{"formula": "Zr4Mo", "sg": "I4/m", "case": "same cell size and shape as Ti4Mo", "xc": "r2SCAN", "(ρλ)_c [10⁻¹⁶ Ω m²]": 5.195}
{"formula": "bcc V", "case": "+0.75% [111] uniaxial strain", "xc": "r²SCAN+rVV10", "(ρλ)_c [10⁻¹⁶ Ω m²]": 3.467, "energy relative to the unstrained structure [meV/atom]": 0.176, "uniaxial stress (tension positive) [GPa]": 0.500}
{"formula": "LaCaSi4", "sg": "I-4m2", "xc": "r2SCAN", "(ρλ)_c [10⁻¹⁶ Ω m²]": 36.80}
{"formula": "Ca2Sb", "sg": "P4/nmm", "xc": "PBEsol", "(ρλ)_c [10⁻¹⁶ Ω m²]": 31.38}
{"formula": "LaAuSb", "sg": "P6_3mc", "xc": "PBEsol", "(ρλ)_c [10⁻¹⁶ Ω m²]": 12.59, "Voigt-Reuss-Hill Poisson ratio ν_VRH": 0.301, "aggregate compressional wave velocity V_P [km s⁻¹]": 3.560, "transverse sound velocity v_t of the polycrystalline aggregate [km s⁻¹]": 1.900, "elastic Debye temperature θ_D [K]": 212.7}
{"formula": "LaZnAl", "sg": "P4/nmm", "xc": "r2SCAN", "(ρλ)_c [10⁻¹⁶ Ω m²]": 40.21}
{"formula": "Sc3NiZn2", "sg": "P4/mmm", "xc": "r2SCAN", "(ρλ)_c [10⁻¹⁶ Ω m²]": 11.18}
{"formula": "BaAuSiGe2", "sg": "I4mm", "xc": "PBEsol", "(ρλ)_c [10⁻¹⁶ Ω m²]": 57.28}
{"formula": "CaPt2SiGe", "sg": "I4mm", "xc": "r2SCAN", "(ρλ)_c [10⁻¹⁶ Ω m²]": 15.19}
{"formula": "ZnCu5", "sg": "P4/mmm", "xc": "PBEsol", "(ρλ)_c [10⁻¹⁶ Ω m²]": 8.236}
{"formula": "Ca2YS3", "sg": "P-3m1", "xc": "r2SCAN", "(ρλ)_c [10⁻¹⁶ Ω m²]": 127.2}
{"formula": "NbCoSi", "sg": "P4/nmm", "xc": "r2SCAN", "(ρλ)_c [10⁻¹⁶ Ω m²]": 26.78}
{"formula": "LaTaAs", "sg": "P4/nmm", "case": "same cell size and shape as LaZrAs", "xc": "PBEsol", "(ρλ)_c [10⁻¹⁶ Ω m²]": 21.64}
{"formula": "Lu3AsS2", "sg": "P-3m1", "xc": "r2SCAN", "(ρλ)_c [10⁻¹⁶ Ω m²]": 17.80}
{"formula": "MgHf2C", "sg": "R-3m", "xc": "r2SCAN", "(ρλ)_c [10⁻¹⁶ Ω m²]": 29.90}
{"formula": "WMo2", "sg": "P4/nmm", "case": "same cell size and shape as TaMo2", "xc": "r2SCAN", "(ρλ)_c [10⁻¹⁶ Ω m²]": 7.856}
{"formula": "Zn4CuSi", "sg": "P4/mmm", "xc": "PBEsol", "(ρλ)_c [10⁻¹⁶ Ω m²]": 10.80}
{"formula": "Pt3Cu", "sg": "I4/mmm", "xc": "r2SCAN", "(ρλ)_c [10⁻¹⁶ Ω m²]": 9.723, "total energy with respect to the Cmmm structure [meV/atom]": 43.18}
{"formula": "La2AuCuGe2", "sg": "P-6m2", "xc": "PBEsol", "(ρλ)_c [10⁻¹⁶ Ω m²]": 196.5, "Voigt-Reuss-Hill Poisson ratio ν_VRH": 0.278, "aggregate compressional wave velocity V_P [km s⁻¹]": 4.181, "transverse sound velocity v_t of the polycrystalline aggregate [km s⁻¹]": 2.319, "elastic Debye temperature θ_D [K]": 273.3}
{"formula": "Mo5Ru", "sg": "P4/mmm", "xc": "PBEsol", "(ρλ)_c [10⁻¹⁶ Ω m²]": 11.04}
{"formula": "Pd3Cu2In", "sg": "P-6m2", "xc": "r2SCAN", "(ρλ)_c [10⁻¹⁶ Ω m²]": 19.60}
{"formula": "SrPt2Cu3", "sg": "P6/mmm", "case": "same cell size and shape as SrPt2Au3", "xc": "PBEsol", "(ρλ)_c [10⁻¹⁶ Ω m²]": 11.20}
{"formula": "HfNbO4", "sg": "I-4m2", "case": "at 4 GPa", "xc": "PBEsol", "(ρλ)_c [10⁻¹⁶ Ω m²]": 64.98}
{"formula": "LaAu2ZnSi", "sg": "I-4m2", "case": "same cell size and shape as LaAu2ZnAl", "xc": "r2SCAN", "(ρλ)_c [10⁻¹⁶ Ω m²]": 25.32}